First-principles data

Compound & Space group & System & Functional & Remark & Result \\
\hline
ordered W₀.₇₅Mo₀.₂₅N & Pmn2₁, #31 & neutral Mo vacancy defect, supercell of 32 atoms & DFT-PBEsol & - & electronic DOS in a window of about ±0.4 eV centered on the Fermi energy 0.440 states/eV per atom \\
Sn₄HfS₃Se₇ & P3m1, #156 & neutral H interstitial, 45-atom supercell, elemental reference states & PET-OMat-S+D3(BJ) (machine-learned potential) & - & defect formation enthalpy ΔH_f 0.47 eV \\
Zn₁₀Cu₂Mg & P1̄, #2 & neutral Cu vacancy defect, supercell of 26 atoms & DFT (r2SCAN) & - & electronic DOS in a window of about ±0.4 eV centered on the Fermi energy 0.287 states/eV per atom \\
Ti₂ScYO₇ & C2, #5 & - & LAK & doubtful: it includes the strain energy of another functional's geometry & formation energy -3.65 eV per atom \\
ZnIrLa & P6̄m2, #187 & (112̄0) slab, d_slab = 10.8 Å & hybrid DFT (HSE06) & - & calculated VBM–CBM gap 0.00 eV \\
Zn₃AuIr₂ & P4/mmm, #123 & - & optB86b-vdW & - & electronic DOS in a window of about ±0.4 eV centered on the Fermi energy 0.358 states/eV per atom \\
Mg2Hg3Zn2Te7 & Cm & Sb substituting for Te (site 5 of 7), 7.14% Sb & hybrid DFT (HSE06) & - & calculated largest energy gap near the Fermi level 0.944 eV; calculated HOMO-LUMO gap 0.000 eV \\
Fe₆BGe₂ & P6̄2m, #189 & substitutional Sb impurity at the Ge site, 1 in every 6 substituted & DFT (r2SCAN) & - & substitutional energy 1.35 eV \\
CuTl2PbN6O12 & Fmmm & neutral Cu-on-Tl antisite, 44-atom cell & DFT (r2SCAN) & doubtful: the average over energy may be far from the value at the Fermi level itself, and can even change the other way & electronic DOS in a window of about ±0.4 eV centered on the Fermi energy 0.091 states/eV per atom; spin polarization near the Fermi level -56.56 % \\
Bi₃InAu₂Pd₁₀ & Pmmm, #47 & - & DFT-PBEsol & - & excess enthalpy over a mechanical mixture of I4/mmm Pd₅AuIn₂ and I4/mmm Pd₅AuBi₂ -13.93 meV/atom \\
AuNa₅BrCl₃ & Cm, #8 & - & hybrid DFT (HSE06) & - & calculated VBM–CBM gap 3.29 eV \\
CuNi₂Co₇ & P3m1, #156 & - & PBEsol+DMFT & - & largest long-lived d-shell local moment in the paramagnetic state 0.768 μB; highest instantaneous on-site magnetic moment of the d electrons 1.610 μB \\
MgHgTe2 & Pmn21 & (100) surface, 9.2 Å film & HISS+SOC & - & calculated VBM–CBM gap 2.26 eV \\
HfTi2Zn3 & P4/mmm & - & DFT-PBEsol & - & mean atomic volume 15.7 A^3/atom \\
Pd₂Ti & I4/mmm, #139 & substitutional Nb impurity at the Pd site, 1 in every 18 substituted & r2SCAN+D3(BJ) & - & electronic DOS in a window of about ±0.4 eV centered on the Fermi energy 0.672 states/eV per atom \\
trirutile VTa₂O₆ & - & substitutional Zr impurity at the Ta site, 1 in every 8 substituted & DFT (r2SCAN) & not the ground state & substitutional energy -1.87 eV \\
Ga₃Cu₁₁ & Pm, #6 & substitutional Cd impurity at the Ga site (site 1 of 2), 1 in every 6 substituted & DFT (LDA) & - & electronic DOS in a window of about ±0.4 eV centered on the Fermi energy 0.292 states/eV per atom \\
NiZrSi₂ & Cmcm, #63 & (001) slab, d_slab = 5.7 Å & DFT-PBEsol & - & E_vac − E_F 4.51 eV \\
WAs & I4₁md, #109 & - & DFT (r2SCAN) & - & cell length a 3.356 Å; length of lattice vector c 11.54 Å; ρ 13.22 g/cm^3; average nearest-neighbor distance ⟨d_NN⟩ 2.555 Å; separation of the closest pair of atoms 2.555 Å \\
Ga₂ZnCu₉ & P4/mmm, #123 & neutral Cu-on-Ga antisite, supercell of 48 atoms & DFT (r2SCAN) & - & electronic DOS in a window of about ±0.4 eV centered on the Fermi energy 0.283 states/eV per atom \\
TbKS₂ & R3̄m, #166 & (112̄0) slab, d_slab = 8.0 Å & DFT-PBEsol & - & net spin moment 1.50 μ_B/atom \\
InZn₇Ca₂ & P4̄m2, #115 & substitutional Ni impurity at the Zn site (site 3 of 5), 7.14% Ni substitution & r2SCAN+SOC & - & electronic DOS in a window of about ±0.4 eV centered on the Fermi energy 0.452 states/eV per atom \\
Al₅Ga₂InP₈ & Pm, #6 & neutral Al-on-Ga antisite (site 1 of 2), supercell of 32 atoms & r2SCANh & - & calculated largest energy gap near the Fermi level 2.401 eV; calculated HOMO-LUMO gap 2.401 eV \\
silver monobromide (AgBr) & - & slab model of the (110) surface, ≈14 Å thick, Ag → Cs substitution at the outermost Ag sites & revTPSS & - & E_vac − E_F 6.67 eV \\